First-principles data

At the r²SCAN level, the (100) surface of Ba2ZnGe2OS6 [P-421m] (ending in S over Ba, from the bulk band edges) shows an ionisation energy of 6.35 eV. At the HSE06 level, a (001)-oriented SnS surface [Cmcm] (terminated by SnS over SnS, from the bulk band edges) shows an ionisation energy of 5.17 eV. In the lab, SnS (Pnma) shows an ionisation energy of 4.71 eV (single crystal, 300 K, XPS). According to r2SCAN+rVV10, a (010)-oriented CsCuS4 surface [P212121] (terminated by S over CuS, from the bulk band edges) has an ionisation energy of 5.01 eV. At the r²SCAN level, the (001) facet of bridgmanite (MgSiO3) (terminated by 2 O over O, from the bulk band edges) shows an ionisation energy of 7.50 eV. At the HSE06 level, a (110)-oriented Ba3VO5 surface [I4/mcm] (terminated by 2 O over Ba2V2O4, from the bulk band edges) shows an ionisation energy of 4.42 eV. At the HSE06 level, a (110)-oriented MoSi2O6 surface [C2/c] (terminated by O over MoO, from the bulk band edges) shows an ionisation energy of 5.71 eV. At the r²SCAN level, a (110)-oriented ReO3-type ScF3 surface (terminated by a half layer of F over ScF, from the bulk band edges) shows an ionisation energy of 11.79 eV. According to r²SCAN, a (101)-oriented Hf3GeO8 surface [I-42m] (terminated by O over Hf, from the bulk band edges) has an ionisation energy of 6.90 eV. According to HSE06, a (10-14)-oriented ordered Mg0.5Cd0.5Te surface [R3m] (terminated by a half layer of MgCd over 2 Te, from the bulk band edges) has an ionisation energy of 6.31 eV. At the HSE06 level, the (100) surface of Rb3MnH5 [I4/mcm] (ending in Rb over 2 H, from the bulk band edges) shows an ionisation energy of 2.71 eV. According to HSE06, a (001)-oriented K2NaCo(CN)6 surface [P21/c] (terminated by N over K and C, from the bulk band edges) has an ionisation energy of 8.17 eV. At the r²SCAN level, a (001)-oriented PbZr3O8 surface [I-42m] (terminated by 2 O over 2 Zr, from the bulk band edges) shows an ionisation energy of 8.05 eV.